DFT results

Task: estimate the HSE06 hybrid DFT result for CsCeMo2O8 (P-3m1).
Answer: calculated lowest direct bandgap 2.98 eV

Q: What does HSE06 hybrid DFT give for CsMn$_2$V$_2$O$_7$Cl (Pma2)?
A: The calculated lowest direct bandgap is 3.19 eV.

Q: What does HSE06 hybrid DFT give for C$_{13}$H$_{14}$O$_7$ (C2/c)?
A: The calculated lowest direct bandgap is 3.39 eV and the calculated E$_{gap}$ with SO coupling is 3.39 eV.

Task: estimate the HSE06 hybrid DFT result for C$_{17}$H$_{15}$N$_7$O (P$\bar{1}$).
Answer: calculated lowest direct bandgap 3.65 eV and calculated E$_{gap}$ with SO coupling 3.62 eV

Task: estimate the GW (G0W0@r2SCAN) result for Ge2SiO6 (C2/c).
Answer: calculated lowest direct bandgap 7.67 eV, Z factor at the valence band edge 0.80, QP renormalization factor Z$_{CBM}$ 0.86, calculated E$_{gap}$ with SO coupling 7.62 eV and calculated lowest direct bandgap including spin-orbit interaction 7.67 eV

Q: What does HSE06 hybrid DFT give for Li2Sb(CO3)(PO4) (P21/m)?
A: The calculated lowest direct bandgap is 5.51 eV, the calculated E$_{gap}$ with SO coupling is 5.44 eV and the calculated lowest direct bandgap including spin-orbit interaction is 5.44 eV.

Task: estimate the HSE06 hybrid DFT result for Cs2Li2HfTe4 (C222).
Answer: calculated lowest direct bandgap 2.73 eV, calculated E$_{gap}$ with SO coupling 2.45 eV and calculated lowest direct bandgap including spin-orbit interaction 2.69 eV

Task: estimate the HSE06 hybrid DFT result for Rb$_2$HgCdBr$_6$ (C2/m).
Answer: calculated lowest direct bandgap 1.86 eV, calculated E$_{gap}$ with SO coupling 1.72 eV and calculated lowest direct bandgap including spin-orbit interaction 1.82 eV

Q: What does HSE06 hybrid DFT give for Ba$_2$MnNpS$_6$ (C2/m)?
A: The calculated lowest direct bandgap is 0.46 eV.

Task: estimate the r2SCAN+rVV10 result for FrPbBiCl6 (P312).
Answer: calculated lowest direct bandgap 3.95 eV, calculated E$_{gap}$ with SO coupling 3.03 eV and calculated lowest direct bandgap including spin-orbit interaction 3.07 eV

Q: What does HSE06 hybrid DFT give for Cs$_2$SiTe$_2$S (C2/m)?
A: The calculated lowest direct bandgap is 2.84 eV, the calculated E$_{gap}$ with SO coupling is 2.71 eV and the calculated lowest direct bandgap including spin-orbit interaction is 2.71 eV.

Q: What does HSE06 hybrid DFT give for NiPt2Se6 (C2/m)?
A: The calculated lowest direct bandgap is 0.46 eV, the calculated E$_{gap}$ with SO coupling is 0.13 eV and the calculated lowest direct bandgap including spin-orbit interaction is 0.42 eV.